First-principles data

formula & space group & system & functional & remark & result \\
\hline
CaHF & #62 & gap: HSE06, wavelength: 589, thickness: 500 & r2SCAN+rVV10 with independent particles and HSE06's gap, where absorption reaches 1 per μm & by direct transitions alone, 0.32 eV above the indirect gap & E(α = 1 μm⁻¹) 6.07 eV \\
NiSc6Cl10 & #2 & - & r2SCAN+rVV10 with independent particles and HSE06's gap, where absorption reaches 1 per μm & by direct transitions alone, 0.11 eV above the indirect gap & E(α = 1 μm⁻¹) 1.16 eV \\
Ag6SbAsS6 & #146 & - & r2SCAN with independent particles and HSE06's gap, where absorption reaches 1 per μm & by direct transitions alone, 0.71 eV above the indirect gap & E(α = 1 μm⁻¹) 2.51 eV \\
ordered GaSe0.75S0.25 & #156 & - & r2SCAN with independent particles and vdW-DF-cx's gap, where absorption reaches 1 per μm & - & E(α = 1 μm⁻¹) 1.64 eV \\
BeSn4O2(BO3)2 & #81 & - & r2SCAN with independent particles and HSE06's gap, where absorption reaches 1 per μm & - & E(α = 1 μm⁻¹) 2.16 eV \\
LuYTe3 & #148 & - & r2SCAN+rVV10 with independent particles and r2SCAN+rVV10's gap, where absorption reaches 1 per μm & by direct transitions alone, 0.26 eV above the indirect gap & E(α = 1 μm⁻¹) 1.68 eV \\
Ba2Zn2As2O & #115 & - & r2SCAN with independent particles and r2SCAN's gap, where absorption reaches 1 per μm & by direct transitions alone, 0.13 eV above the indirect gap & E(α = 1 μm⁻¹) 0.56 eV \\
LuSBr & Pmmn & - & an independent-particle absorption spectrum (r2SCAN+rVV10, shifted to HSE06's gap) & - & E(α = 1 μm⁻¹) 4.49 eV; independent-particle electronic dielectric constant 4.58; Vd 19.9; polarization anisotropy of the absorption onset 0.09 eV; calculated energy of the absorption threshold above the fundamental gap 0.70 eV \\
zinc-blende BP & F-43m & - & r2SCAN with independent particles and HSE06's gap, where absorption reaches 1 per μm & by direct transitions alone, 2.38 eV above the indirect gap & E(α = 1 μm⁻¹) 4.34 eV \\
Nb2O2IBr3 & P1 & - & an independent-particle absorption spectrum (r2SCAN+D4, shifted to HSE06's gap) & by direct transitions alone, 0.38 eV above the indirect gap & E(α = 1 μm⁻¹) 2.18 eV \\
Ba2GaSbS5 & #62 & - & r2SCAN+rVV10 with independent particles and HSE06's gap, where absorption reaches 1 per μm & - & E(α = 1 μm⁻¹) 3.16 eV \\
K3Hg6Sn4F23 & #12 & - & r2SCAN with independent particles and HSE06's gap, where absorption reaches 1 per μm & by direct transitions alone, 0.14 eV above the indirect gap & E(α = 1 μm⁻¹) 3.61 eV \\
Li3AuS2 & #72 & gap: HSE06, wavelength: 589, thickness: 500 & r2SCAN+rVV10 with independent particles and HSE06's gap, where absorption reaches 1 per μm & - & E(α = 1 μm⁻¹) 3.33 eV \\
In2Te5(I) & - & - & r2SCAN+rVV10 with independent particles and HSE06's gap, where absorption reaches 1 per μm & by direct transitions alone, 0.36 eV above the indirect gap & E(α = 1 μm⁻¹) 1.71 eV \\
TaO(PO4) & #62 & - & r2SCAN with independent particles and HSE06's gap, where absorption reaches 1 per μm & - & E(α = 1 μm⁻¹) 4.65 eV \\
SnMoO3F2 & #1 & - & r2SCAN with independent particles and HSE06's gap, where absorption reaches 1 per μm & by direct transitions alone, 0.17 eV above the indirect gap & E(α = 1 μm⁻¹) 3.44 eV \\